clean Cu(111), reaction [C7H7N]H* + Ru(EtCp)2 → [C7H7N]Ru(EtCp)* + EtCpH (Ru(EtCp)2 = bis(ethylcyclopentadienyl)ruthenium) at a full inhibitor layer of p-toluidine (bound by toluidine → C7H8N* + ½ H2; 4.0 per nm²), less one molecule per cell,, 1.48 nm² cell by r2SCAN+rVV10 (remark: not checked against measurements) => energy of the separated products relative to the separated reactants 0.08 eV
clean W(110), reaction C4H9S* + H2 → BuSH + H* at a full inhibitor layer of butanethiol (bound by BuSH → C4H9S* + ½ H2; 6.1 per nm²), 1.48 nm² cell by r2SCAN+rVV10 (remark: this method missed its lab check on layers' densities and losses) => ΔE, separated reactants → adsorbed products 0.60 eV, energy of the separated products relative to the separated reactants 2.12 eV, desorption energy of the gaseous by-product 1.52 eV
pristine (100) surface of TiN, reaction C8H11O2Si* + H2 → C8H12O2Si + H* at a full inhibitor layer of trimethoxy(phenyl)silane (bound by SiPh(OMe)3 → SiC8H11O2* + CH3O*; 1.1 per nm²), 1.78 nm² cell by rev-vdW-DF2//r2SCAN+rVV10 (remark: r2SCAN+rVV10 missed its lab check on layers' densities and losses; other bonds change too) => energy of the separated products relative to the separated reactants 2.19 eV
bare Ru(10-10), reaction Hf(NMe2)4 → C8H23HfN4* + H* (by C-H scission; Hf(NMe2)4 = tetrakis(dimethylamido)hafnium) at a full inhibitor layer of aniline (bound by aniline → C6H6N* + ½ H2; 3.3 per nm²), 0.92 nm² cell by rev-vdW-DF2//r2SCAN+rVV10 (remark: not checked against measurements; its electronic state is in doubt; r2SCAN+rVV10's magnetism here may be an artefact; the inhibitors move aside, over an unknown barrier) => ΔE, separated reactants → adsorbed products 0.08 eV
pristine NiSi(010) in the Pnma setting, where b is the smallest lattice parameter, reaction Mo(CO)6 → Mo(CO)5* + CO*, 1.13 nm² cell by rev-vdW-DF2//r2SCAN+rVV10 (remark: not checked against measurements; the slab has a lower form) => ΔE, separated reactants → adsorbed products -1.79 eV
w-CoO(0001) with a bridging OH density of 5.7 × 10¹⁴ cm⁻² (Co native oxide model), reaction [C6H5N]H* + MoO2Cl2 → [C6H5N]MoOCl2(OH)* at a full inhibitor layer of aniline (bound by aniline + OH* → C6H6N* + H2O; 3.6 per nm²), 1.40 nm² cell by r2SCAN+rVV10 (remark: not checked against measurements; other bonds change too) => ΔE, separated reactants → adsorbed products -1.43 eV
wurtzite-phase ZnO(0001) hydroxylated to a coverage of 5.6 bridge-bonded OH per nm², reaction Hf(NEtMe)4 → Hf(NEtMe)3* + NEtMe* (with further changes of bonds; Hf(NEtMe)4 = tetrakis(ethylmethylamido)hafnium), 1.08 nm² cell by HSE06-D3(BJ)//r2SCAN+rVV10 (remark: not checked against measurements; other bonds change too; the polar slab has an unscreened field) => ΔE, separated reactants → adsorbed products, annealed surface -3.87 eV
amorphous HfO2 with 6.7 OH per nm², reaction Hf(OiPr)4 → Hf(OiPr)3* + OiPr* (Hf(OiPr)4 = tetraisopropoxohafnium), 2.39 nm² cell by ωB97M-V//r2SCAN+rVV10 (remark: not checked against measurements; one patch of a glass that a learned potential made; other bonds change too) => ΔE, separated reactants → adsorbed products -2.90 eV